Simulation summary

Compound  Space group  System  Functional  Remark  Electron affinity [eV]  lab value
MgCd2Zn3O6  -  (10-10)-oriented film, approximately 10 Å in thickness, {11-20}-oriented in the parent hexagonal frame, mercury in place of the outermost cadmium  HSE06@PBE  -  4.72  -
Lu2O3 (0001) surface  P-3m1  11.3 Å thick film  PBE+D3  -  2.59  Lu2O3 (Ia-3): electron affinity 2 eV
GaN  -  (10-10) film, about 8 Å thick  PBE0@PBE  -  3.35  -
AlGa2As3  Cmc21  (010) surface, 10.4 Å film  LDA  -  4.10  -
AgAlTe2  I-42d  (110) surface, 6.6 Å film  HSE06@PBE  -  4.66  -
wurtzite CuCl (10-10) surface  P63mc  10.0 Å thick film  GGA-PBE  -  4.15  -
CsCl  -  (110)-oriented film, about 8 Å thick, with silver in place of the outermost cesium  LDA  -  6.72  -
YVO4  I41/amd  (110) surface, 7.5 Å film  HSE06  -  4.30  -
WSSe  P-3m1  atomically thin sheet, thickness of 2 layers  r²SCAN  -  4.30  -
alpha-GeTe  R3m  (11-20) surface, 8.4 Å film  PW91  -  4.13  GeTe (R3m): electron affinity 4.2 eV (2e+20 carriers per cm³, from Al-Al2O3-GeTe junction, tunnelling)
Ge4SSeTe2  Pm  atomically thin sheet, thickness of 2 layers  LDA  doubtful  4.45  -
HgCdSTe (11-20) surface  P3m1  8.7 Å thick film  WC  -  3.86  -
HgCd2S2Se (11-20) surface  P3m1  6.3 Å thick film  HSE06  -  3.92  -
ordered Mg0.4Zn0.6Te (010) surface  R3m  6.6 Å thick film  GGA-PBEsol  -  3.54  -
cubic AlAs (110) surface  -  18.1 Å thick film  RPBE  -  4.29  AlAs (zincblende, F-43m): electron affinity 3.5 eV (298 K)
Bi2Sb2STe5  Pm  atomically thin sheet, thickness of 3 layers  LDA  doubtful  5.19  -
AlCl3  -  Se_Cl center in a sheet, +1% in-plane biaxial strain, 4.17% Se doping  LDA  -  6.30  -
YTaO4 (010) surface  P21/c  9.9 Å thick film  HSE06@PBE  -  3.09  -
Mo3SeS5  -  atomically thin sheet  GGA-PBEsol  doubtful  4.39  -
Bi3SbSe2Te4  -  sheet  HSEsol  doubtful  4.46  -
Bi2SeS2  Pm  atomically thin sheet, thickness of 2 layers  PBEsol+D3(BJ)  doubtful  5.40  -
Bi3SbSeTe5  Cm  atomically thin sheet, 1-layer  HSE06  doubtful  4.21  -
ordered Mg0.8Zn0.2O (110) surface  C2/m  5.6 Å thick film  GGA-PBE  -  3.38  -
CsCl-type RbI (110) surface  -  15.4 Å thick film  PBE+D4  -  1.69  RbI (Fm-3m): electron affinity 1.2 eV